Computed values

According to HSE06 hybrid DFT, Ta2Nb2W5 in Immm has a DOS near E_F (about ±0.4 eV) of 0.567 states/eV per atom and an alloy formation enthalpy from the I4/mmm parent compounds Nb4W5 and Ta4W5 of -0.311 meV atom⁻¹. At the MGGAC level, V4MoRh5 in P4/mmm, #123 shows a DOS near E_F (about ±0.4 eV) of 0.974 states/eV per atom. According to DFT (PBEsol), a neutral Sr vacancy in SrPdGe3 in I4mm (25-atom cell) has a DOS near E_F (about ±0.4 eV) of 0.373 states/eV per atom. According to DFT (PBEsol), NbRuP in Pnma, #62 has a DOS near E_F (about ±0.4 eV) of 0.428 states/eV per atom. According to HSE06 hybrid DFT, Lu replacing Y in Y2Pt3AlSi4 in P-4m2, #115 (1 in every 8 substituted) has a DOS near E_F (about ±0.4 eV) of 0.218 states/eV per atom. According to DFT (PBEsol), Ti4Pd5Zn in P4/mmm, #123 has a DOS near E_F (about ±0.4 eV) of 0.992 states/eV per atom. At the DFT (PBEsol) level, the neutral Pd vacancy in Sc3Pd2 in R-3, #148 (supercell size: 30 atoms) shows a DOS near E_F (about ±0.4 eV) of 1.139 states/eV per atom. At the r²SCAN+SOC level, Sc replacing Ta (site 1 of 2) in TiTaC in R3m, #160 (1 in every 8 substituted) shows a DOS near E_F (about ±0.4 eV) of 0.576 states/eV per atom. At the SCAN+rVV10 level, La3NTeSe in P2_1/m, #11 shows a DOS near E_F (about ±0.4 eV) of 0.444 states/eV per atom. At the DFT (PBEsol) level, Ta2VN3 in P-6m2 shows a DOS near E_F (about ±0.4 eV) of 0.133 states/eV per atom. At the r²SCAN+rVV10 level, a neutral Fe-on-Ti antisite in Ti2FeRh5B2 in P4/mbm (40-atom cell) shows a DOS near E_F (about ±0.4 eV) of 0.608 states/eV per atom, a spin polarization near the Fermi level of -13.82 %, a net spin magnetic moment per cell of 24.69 μ_B and a maximum spin magnetic moment on a single atom of 3.416 μ_B. At the BEEF-vdW level, NbFeIrNi in Pmmm shows a DOS near E_F (about ±0.4 eV) of 0.618 states/eV per atom, a spin polarization near the Fermi level of -45.52 % and a maximum spin magnetic moment on a single atom of 1.947 μ_B.